formula, system, theory, remark, BDE at 0 K [eV]
gas-phase dissociation YCl3(SMe2) → YCl3 + Me2S, -, r2SCAN-D4//ωB97X-D3(BJ), not checked against measurements, 1.28
the gas-phase dissociation VO(OMe) → VO + OCH3, -, B2GP-PLYP-D3(BJ)//ωB97X-D3(BJ), not checked against measurements, 4.00
gas-phase dissociation TiF2(NMe2)2 → TiF2(NMe2) + NMe2, -, B2GP-PLYP-D3(BJ)//ωB97X-D3(BJ), not checked against measurements, 3.34
gas-phase dissociation Zr(OMe)4(OH2) → Zr(OMe)3(OH2) + OCH3, -, B2GP-PLYP-D3(BJ)//ωB97X-D3(BJ), not checked against measurements, 4.94
gas-phase dissociation NiCp(OH) → Ni(OH) + Cp, -, ωB97M-V//ωB97X-D3(BJ), not checked against measurements, 3.43
gas-phase dissociation (SiMe2O)3 → C5H15O3Si3 (SMILES C[Si]1O[Si](C)(C)O[Si](C)(C)O1) + CH3, parent molecule: hexamethylcyclotrisiloxane, r2SCAN-D4//ωB97X-D3(BJ), not checked against measurements, 3.77
gas-phase dissociation VCl3(NHMe) → VCl3 + NHMe, -, PBE0-D3(BJ)//ωB97X-D3(BJ), not checked against measurements, 2.77
gas-phase dissociation AlMe(iPr) → AlMe + iPr, -, B2GP-PLYP-D3(BJ)//ωB97X-D3(BJ), not checked against measurements, 1.42